An isolated [100] wire in vacuum, 1.05 nm in diameter, of Al₃Hf [I4/mmm, tetragonal] (D0_22, 20-atom repeat unit (Al₁₅Hf₅)) was studied in r2SCAN, where its share of the bulk's bonds lost in the ideal cut (bonds of up to 3.33 Å) equals 28 % and its share of undercoordinated atoms in the ideal cut equals 70 %.

An isolated [100] wire in vacuum, 0.63 nm in diameter, of Cu₃Al [Pmmn, orthorhombic] (with a the shorter of a and b, 11 atoms per period, composition Al₃Cu₈) was studied in r2SCAN, where its share of the bulk's bonds lost in the ideal cut (bonds of up to 3.08 Å) equals 39 % and its share of undercoordinated atoms in the ideal cut equals 100 %.

An isolated [21̄1̄0] wire in vacuum, 0.76 nm in diameter, of Pt₂Al₃ [P3̄m1, trigonal] (12 atoms per unit cell, composition Al₇Pt₅) was studied in r2SCAN, where its share of the bulk's bonds lost in the ideal cut (bonds of up to 3.09 Å) equals 33 % and its share of undercoordinated atoms in the ideal cut equals 83 %.

Within r2SCAN, a free-standing 0.47 nm diameter [100] nanowire of PtAl2 [Fm-3m] (6 atoms per repeat, as Al4Pt2) is found to have a share of the bulk's bonds lost in the ideal cut (bonds of up to 3.07 Å) of 50 % and a share of undercoordinated atoms in the ideal cut of 100 %.

Within r2SCAN, an isolated [100] wire in vacuum, 2.04 nm in diameter, of Ir [Fm3̄m, cubic] (88 atoms per period) is found to have a share of the bulk's bonds lost in the ideal cut (bonds of up to 3.27 Å) of 13 % and a share of undercoordinated atoms in the ideal cut of 41 %.

Within r2SCAN, an isolated [110] wire in vacuum, 0.78 nm in diameter, of W₂N [I4₁/amd, tetragonal] (24 atoms per unit cell, composition W₁₆N₈) is found to have a share of the bulk's bonds lost in the ideal cut (bonds of up to 2.53 Å) of 27 % and a share of undercoordinated atoms in the ideal cut of 58 %.

Within r2SCAN, an isolated [110] wire in vacuum, 1.49 nm in diameter, of AuAl₂ [Fm3̄m, cubic] (41 atoms per unit cell, composition Al₂₇Au₁₄) is found to have a share of the bulk's bonds lost in the ideal cut (bonds of up to 3.12 Å) of 17 % and a share of undercoordinated atoms in the ideal cut of 59 %.

Within r2SCAN, a free-standing 0.86 nm diameter [0001] nanowire of Cu2Al3 [P-3m1] (20 atoms per repeat, as Al12Cu8) is found to have a share of the bulk's bonds lost in the ideal cut (bonds of up to 3 Å) of 29 % and a share of undercoordinated atoms in the ideal cut of 75 %.